## BaAg2BSe4 (I-42m), (100) surface, 6.8 Å thin film
HISS results
density of states within about 0.2 eV of the Fermi level: 0.266 states/eV per atom

## BaGdO2 (R-3m), (11-20) surface, 5.3 Å thin film
hybrid DFT (HSE06) results
density of states within about 0.2 eV of the Fermi level: 0.282 states/eV per atom
spin polarisation near the Fermi level: 62.91 %
largest spin moment on one atom: 7.028 μB

## MgZr2Au3 (P4/mmm)
DFT (PBEsol) results
density of states within about 0.2 eV of the Fermi level: 0.731 states/eV per atom

## Nb8W (I4/mmm)
hybrid DFT (HSE06) results
density of states within about 0.2 eV of the Fermi level: 1.075 states/eV per atom

## AuSn, (110)-oriented film, thickness: approx. 15 Å
DFT (r2SCAN) results
density of states within about 0.2 eV of the Fermi level: 0.397 states/eV per atom

## CaMnIrGe2 (I-4m2), (100) surface, 8.0 Å thin film
v2-sregTM results
density of states within about 0.2 eV of the Fermi level: 0.483 states/eV per atom
spin polarisation near the Fermi level: 10.74 %
largest spin moment on one atom: 3.447 μB

## HfPd5In4 (P4/mmm), (110) surface, 9.4 Å thin film
DFT (r2SCAN) results
remark: doubtful
density of states within about 0.2 eV of the Fermi level: 0.390 states/eV per atom

## CoPd3Ni4 (I4/mmm)
DFT (PBEsol) results
density of states within about 0.2 eV of the Fermi level: 1.375 states/eV per atom
spin polarisation near the Fermi level: -72.28 %
shear modulus (Hill average): 91.18 GPa
Young's modulus (Hill average): 239.6 GPa
elastic constant C11: 296.6 GPa
elastic constant C12: 169.9 GPa

## Lu2Pt (Pnma), (001) surface, 12.7 Å thin film
N12 results
density of states within about 0.2 eV of the Fermi level: 0.968 states/eV per atom

## Ca2Pd2Cu (Fdd2), (100) surface, 9.6 Å thin film
DFT (r2SCAN) results
density of states within about 0.2 eV of the Fermi level: 0.346 states/eV per atom

## ScFe4P2 (P42/mnm), (001) surface, 3.5 Å thin film
DFT (PBEsol) results
density of states within about 0.2 eV of the Fermi level: 1.219 states/eV per atom
spin polarisation near the Fermi level: -35.95 %
largest spin moment on one atom: 2.409 μB

## Hf4Se (I-42d)
HSEsol results
density of states within about 0.2 eV of the Fermi level: 0.183 states/eV per atom

## Mg6In2Ga (P-62m), (10-10) surface, 6.9 Å film
DFT (PBEsol) results
remark: doubtful: the k-mesh, or the interpolation on it, may be too coarse
density of states within about 0.2 eV of the Fermi level: 0.281 states/eV per atom

## Ag2SbTe2Se (Cmc21), (110) surface, 12.4 Å thin film
TM results
density of states within about 0.2 eV of the Fermi level: 0.465 states/eV per atom

## Sc3Au2Ga4 (C2/m), (001) surface, 7.3 Å thin film
hybrid DFT (HSE06) results
density of states within about 0.2 eV of the Fermi level: 0.422 states/eV per atom

## B11 TiAg, (101) surface, 13.5 Å thin film
HISS results
remark: doubtful
density of states within about 0.2 eV of the Fermi level: 0.435 states/eV per atom

## Sr2O5I (C2), (001) surface, 16.9 Å thin film
DFT (PBEsol) results
density of states within about 0.2 eV of the Fermi level: 0.430 states/eV per atom

## Zr3RhPd2Al3 (P-62m)
BEEF-vdW results
density of states within about 0.2 eV of the Fermi level: 0.672 states/eV per atom

## V3W6Cr2 (C2/m), (110) surface, 4.2 Å thin film
r2SCAN+rVV10 results
density of states within about 0.2 eV of the Fermi level: 1.152 states/eV per atom

## Ru7Co (P-6m2), (11-20) surface, 4.0 Å thin film
DFT (PBEsol) results
density of states within about 0.2 eV of the Fermi level: 1.409 states/eV per atom
spin polarisation near the Fermi level: 0.54 %
largest spin moment on one atom: 1.597 μB

## La3CoBi (I4/mcm), (100) surface, 7.4 Å thin film
DFT (PBEsol) results
remark: doubtful
density of states within about 0.2 eV of the Fermi level: 0.774 states/eV per atom

## MgYRh4Sb2 (R-3m), (11-20) surface, 6.7 Å thin film
DFT (r2SCAN) results
remark: doubtful: the cells may differ in a second way, such as a distortion that only some of them made, so their differences needn't come from the stated change
density of states within about 0.2 eV of the Fermi level: 0.624 states/eV per atom

## RbO2 (C2/c), (010) surface, 6.8 Å thin film
DFT (r2SCAN) results
density of states within about 0.2 eV of the Fermi level: 1.275 states/eV per atom

## Nb3MoRu2, (010)-oriented film, approx. thickness: 13 Å, orientation: {110} (parent cubic basis), substitution: Ni for outermost Ru
BLYP results
density of states within about 0.2 eV of the Fermi level: 0.966 states/eV per atom

## TaW3N4 (P-6m2), (11-20) surface, 5.7 Å thin film
DFT (r2SCAN) results
density of states within about 0.2 eV of the Fermi level: 0.457 states/eV per atom

## Ti2NbZn3 (P4/mmm), (110) surface, 6.0 Å thin film
DFT (r2SCAN) results
density of states within about 0.2 eV of the Fermi level: 1.216 states/eV per atom

## SrPdZnGa2 (I-4m2), (100) surface, 4.4 Å thin film
HISS results
density of states within about 0.2 eV of the Fermi level: 0.465 states/eV per atom

## Ta5Pd (P4/mmm), (110) surface, 9.3 Å thin film
HISS results
density of states within about 0.2 eV of the Fermi level: 0.707 states/eV per atom

## Pt3GeBi5 (P31m), (10-10) surface, 17.1 Å thin film
DFT (r2SCAN) results
remark: doubtful
density of states within about 0.2 eV of the Fermi level: 0.376 states/eV per atom

## In3Sn (Pm-3m)
HISS results
remark: doubtful
density of states within about 0.2 eV of the Fermi level: 0.347 states/eV per atom
mean Fermi velocity: 13.29 10⁵ m/s

## Ir8Cu (I4/mmm), (110) surface, 5.7 Å thin film
hybrid DFT (HSE06) results
density of states within about 0.2 eV of the Fermi level: 0.585 states/eV per atom

## Ag4Sn2Se5 (R-3m), (10-11) surface, 3.6 Å film
DFT (r2SCAN) results
density of states within about 0.2 eV of the Fermi level: 0.613 states/eV per atom